PBE0 run on HfO2 (space group Pca21), Mg on Hf's site next to Mg on Hf's site (remark: the host may rearrange around Mg_Hf–Mg_Hf(0); the host may rearrange around Mg_Hf(0)) finished: binding energy (energy cost of separating the pair) for Mg_Hf⁰ + Mg_Hf⁰ → (Mg_Hf-Mg_Hf)⁰ = 1.49 eV
HSE06 hybrid DFT run on baddeleyite (zirconium dioxide), H-F pair (H_i–F_O) finished: binding energy (energy cost of separating the pair) for F_O⁺ + H_i⁺ → (F_O-H_i)²⁺ = -0.11 eV, binding energy (energy cost of separating the pair) for F_O⁺ + H_i⁻ → (F_O-H_i)⁰ = 0.35 eV
r2SCAN meta-GGA run on 4H-silicon carbide, P-B pair (P_Si–B_C) finished: binding energy (energy cost of separating the pair) for B_C⁰ + P_Si⁺ → (B_C-P_Si)⁺ = 0.77 eV, binding energy (energy cost of separating the pair) for B_C⁻ + P_Si⁺ → (B_C-P_Si)⁰ = 1.21 eV
r2SCAN meta-GGA run on quartz (silicon dioxide) (space group No. 154), H-As pair (H_i–As_Si) finished: binding energy (energy cost of separating the pair) for As_Si⁻ + H_i⁺ → (As_Si-H_i)⁰ = 3.25 eV, binding energy (energy cost of separating the pair) for As_Si⁻ + H_i⁻ → (As_Si-H_i)²⁻ = -0.35 eV
HSE06 hybrid DFT run on hafnon (hafnium orthosilicate), vacancy-F pair (V_Si–F_O) (remark: F_O–v_Si(+1) can rearrange into a lower defect; the host may rearrange around F_O–v_Si(+1); F_O–v_Si can rearrange into a lower defect; v_Si(0) can rearrange into a lower defect; v_Si can rearrange into a lower defect) finished: binding energy (energy cost of separating the pair) for F_O⁺ + V_Si⁰ → (F_O-V_Si)⁺ = 2.22 eV
HSE06 hybrid DFT run on A-lanthana, Zr-Sr pair (Zr_La–Sr_La) (remark: the host may rearrange around Sr_La–Zr_La(-1); a level of Zr_La(0) may be missing) finished: binding energy (energy cost of separating the pair) for Sr_La⁻ + Zr_La⁰ → (Sr_La-Zr_La)⁻ = 0.16 eV
PBE0 run on alpha-aluminum oxide, O-H pair (O_i–H_i) (remark: the host may rearrange around H_i–O_i(-3)) finished: binding energy (energy cost of separating the pair) for H_i⁻ + O_i²⁻ → (H_i-O_i)³⁻ = -0.25 eV
HSE06 hybrid DFT run on silicon, H-Pd pair (H_i–Pd_Si) finished: binding energy (energy cost of separating the pair) for Pd_Si⁰ + H_i⁺ → (Pd_Si-H_i)⁺ = 1.23 eV, binding energy (energy cost of separating the pair) for Pd_Si⁻ + H_i⁺ → (Pd_Si-H_i)⁰ = 1.64 eV, binding energy (energy cost of separating the pair) for Pd_Si⁰ + H_i⁻ → (Pd_Si-H_i)⁻ = 1.58 eV
PBE0 run on cubic yttria, vacancy-Zr pair (V_O–Zr_Y) finished: binding energy (energy cost of separating the pair) for Zr_Y⁺ + V_O²⁺ → (Zr_Y-V_O)³⁺ = -0.47 eV, binding energy (energy cost of separating the pair) for Zr_Y⁺ + V_O⁺ → (Zr_Y-V_O)²⁺ = -0.28 eV, binding energy (energy cost of separating the pair) for Zr_Y⁺ + V_O⁰ → (Zr_Y-V_O)⁺ = 0.15 eV, binding energy (energy cost of separating the pair) for Zr_Y⁰ + V_O⁰ → (Zr_Y-V_O)⁰ = 0.32 eV, binding energy (energy cost of separating the pair) for Zr_Y⁻ + V_O⁰ → (Zr_Y-V_O)⁻ = 0.35 eV, binding energy (energy cost of separating the pair) for Zr_Y⁻ + V_O⁻ → (Zr_Y-V_O)²⁻ = 0.16 eV
HSE06 hybrid DFT run on HfZrO4 (space group Pc), vacancy of Hf next to interstitial H, an ordered alloy (remark: the host may rearrange around v_Hf–H_i(+1); v_Hf(0) can rearrange into a lower defect; the host may rearrange around v_Hf(0); v_Hf can rearrange into a lower defect) finished: binding energy (energy cost of separating the pair) for V_Hf⁰ + H_i⁺ → (V_Hf-H_i)⁺ = 1.28 eV
PBE0 run on magnesia, Sc-B pair (Sc_Mg–B_Mg) (remark: B_Mg–Sc_Mg(-2) has rearranged away from the named sites; some electrons of B_Mg(-2) may be the host's own) finished: binding energy (energy cost of separating the pair) for B_Mg²⁻ + Sc_Mg⁰ → (B_Mg-Sc_Mg)²⁻ = 1.51 eV
HSE06 hybrid DFT run on monoclinic gallium(III) oxide, Si-F pair (Si_Ga–F_O) finished: binding energy (energy cost of separating the pair) for F_O⁺ + Si_Ga⁺ → (F_O-Si_Ga)²⁺ = -0.72 eV
PBE0 run on aluminum nitride, Hf-Ga pair (Hf_Al–Ga_Al) finished: binding energy (energy cost of separating the pair) for Ga_Al⁰ + Hf_Al⁺ → (Ga_Al-Hf_Al)⁺ = 0.02 eV, binding energy (energy cost of separating the pair) for Ga_Al⁰ + Hf_Al⁰ → (Ga_Al-Hf_Al)⁰ = 0.01 eV, binding energy (energy cost of separating the pair) for Ga_Al⁰ + Hf_Al⁻ → (Ga_Al-Hf_Al)⁻ = 0.43 eV
r2SCAN meta-GGA run on wurtzite GaN (space group P63mc), As on N's site next to Sn on Ga's site finished: binding energy (energy cost of separating the pair) for As_N⁰ + Sn_Ga⁺ → (As_N-Sn_Ga)⁺ = -0.14 eV
r2SCAN meta-GGA run on h-boron nitride, vacancy-B pair (V_N–B_N) (remark: B_N–v_N(-1) has rearranged away from the named sites) finished: binding energy (energy cost of separating the pair) for B_N⁻ + V_N⁰ → (B_N-V_N)⁻ = 1.77 eV
HSE06 hybrid DFT run on bixbyite In2O3 (space group Ia-3), Mo on In's site next to a vacancy of In (remark: the host may rearrange around Mo_In–v_In(+3); v_In(+2) can rearrange into a lower defect; the host may rearrange around v_In(+2)) finished: binding energy (energy cost of separating the pair) for Fermi level at the host's own trapped hole's level = 0.06 eV
r2SCAN meta-GGA run on IGZO (space group No. 10), H-Hf pair (H_i–Hf_In), atomically ordered alloy finished: binding energy (energy cost of separating the pair) for Hf_In⁺ + H_i⁺ → (Hf_In-H_i)²⁺ = -0.04 eV
PBE0 run on disilicon dinitride oxide (space group No. 36), vacancy-C pair (V_N–C_N) (remark: C_N–v_N can rearrange into a lower defect; v_N(+3) can rearrange into a lower defect; v_N can rearrange into a lower defect) finished: binding energy (energy cost of separating the pair) for C_N⁰ + V_N³⁺ → (C_N-V_N)³⁺ = 0.24 eV